Computed values

tetragonal CaMgGa<sub>3</sub> [I-4m2], (100) facet, 8.5 Å thick | HSE06 (remark: doubtful) | mean density of states in a window of roughly ±0.2 eV centred on E<sub>F</sub>: 0.301 states/eV per atom
monoclinic Cu<sub>2</sub>ZrTe<sub>3</sub> [C2/m] | r²SCAN-L (remark: doubtful: it includes the strain energy of another functional's geometry) | ΔE<sub>f</sub>: -0.58 eV/atom
tetragonal FeCo<sub>2</sub>Pt [P4mm], (110) facet, 7.4 Å thick | HSE06 | work function φ: 4.68 eV
cubic Ra<sub>2</sub>TlTaO<sub>6</sub> [Fm-3m], (110) facet, 6.0 Å thick | PBEsol | surface energy σ: 1.03 J m-2
orthorhombic CoPt<sub>2</sub> [Cmcm], (001) facet, 3.8 Å thick | PBEsol+SOC | mean density of states in a window of roughly ±0.2 eV centred on E<sub>F</sub>: 1.601 states/eV per atom | largest atomic spin magnetic moment: 1.993 μ_B | maximum absolute local orbital moment: 0.107 μ_B
monoclinic LuYO<sub>4</sub> [Cm], (010) facet, 3.6 Å thick | HSE06 | IP: 5.65 eV
rhombohedral Sc<sub>2</sub>FeCo<sub>3</sub> [R-3m] | r2SCAN | mean density of states in a window of roughly ±0.4 eV centred on E<sub>F</sub>: 0.694 states/eV per atom | spin polarisation in the vicinity of the Fermi level: -43.79 % | largest atomic spin magnetic moment: 2.614 μ_B
trigonal GaSiO<sub>3</sub> [P-31m], (11-20) facet, 9.4 Å thick | WC | CBM depth below vacuum: 4.07 eV
monoclinic Ag<sub>4</sub>Cu<sub>3</sub> [C2/m] | HSEsol | calculated energy gap: 0.00 eV
Hf5NbN6 [R32], V substituting for Hf (site 2 of 2), 1 in 20 | PET-MAD-S 1.6 (machine-learned potential) | substitutional energy: 1.70 eV
tetragonal Co<sub>2</sub>Cu<sub>2</sub>Al [I4/mmm], (001) facet, 7.1 Å thick | HSE06 (remark: doubtful: it includes the strain energy of another functional's geometry) | surface energy σ: 1.59 J m-2
tetragonal Ac<sub>2</sub>O<sub>2</sub>BrCl [P4mm] | PBEsol | maximum zone-centre phonon frequency ω<sub>max</sub> of the modelled cell: 487.3 1/cm | ΔH<sub>mix</sub> relative to AcOBr (P4/nmm) and AcOCl (P4/nmm): 5.490 meV atom⁻¹
triclinic K<sub>2</sub>Sb<sub>2</sub>SeTe<sub>3</sub> [P1], neutral Sb vacancy (site 1 of 2), 32-site supercell, all Δμ = 0 relative to the elemental phases | PBEsol | formation energy: 1.74 eV
monoclinic KRhSeS [C2/m] | PBEsol | ΔE<sub>f</sub>: -0.77 eV/atom
Y2InN [Cmcm] | PET-OMat-S (machine-learned potential) | cell volume per atom: 20.7 Å^3/atom
trigonal TeAs<sub>2</sub> [P-3m1], neutral As vacancy (site 1 of 3), 63-site supercell | r²SCAN+D3(BJ) | calculated energy gap between occupied and unoccupied states: 0.000 eV
fergusonite LaNbO4 [C2/c], Gd substituting for La, 1 in 4 | PBEsol | substitutional energy: 0.08 eV
Ti2SnN [R3m], (11-20) surface, 4.6 Å film | HSE06 | work function φ: 3.48 eV
monoclinic MgBeSe<sub>2</sub> [Cm] | r²SCAN+D3(BJ)-ATM | harmonic mean of the directional hole effective masses: 0.517 m_e
rhombohedral CsCO<sub>3</sub> [R-3c], (11-20) facet, 5.9 Å thick | r2SCAN | surface energy σ: 0.16 J m-2
cubic YScPd<sub>2</sub> [Fm-3m], (110) facet, 9.5 Å thick | r2SCAN | mean density of states in a window of roughly ±0.2 eV centred on E<sub>F</sub>: 0.664 states/eV per atom
Y3IrO [Cmcm], (100) surface, 7.3 Å film | PBEsol | work function φ: 3.14 eV
trigonal Al<sub>2</sub>B<sub>6</sub>N<sub>5</sub>P<sub>3</sub> [P3m1], Ge at the P position (site 1 of 3), Ge doping level: 16.7% | r2SCAN | unit-cell parameter a: 2.952 Å | lattice constant c: 19.92 Å | average distance from the impurity site to the 4 nearest atoms: 2.045 Å | volume change per atom: 0.863 %
trigonal Mg<sub>2</sub>CdZnSe<sub>4</sub> [P3m1] | PBEsol | elastic modulus C<sub>13</sub>: 36.13 GPa | elastic modulus C<sub>33</sub>: 86.48 GPa | elastic modulus C<sub>44</sub>: 14.05 GPa | Poisson's ratio ν<sub>H</sub> in the Hill approximation: 0.355 | aggregate compressional wave velocity V<sub>P</sub>: 4.101 km/s | transverse sound velocity v<sub>t</sub> of the polycrystalline aggregate: 1.945 km/s